Compound  Space group  Functional  Remark  Energy of mixing from VO2 and NbO2 in the Pnma structure [meV/atom]
NbVO₄  Pmc2₁  SevenNet-l3i5 (machine-learned potential)  doubtful: the cell and its end members may not have kept one structure  -157.6
NbV₃O₈  Pm  SevenNet-l3i5 (machine-learned potential)  doubtful: the cell and its end members may not have kept one structure  -77.27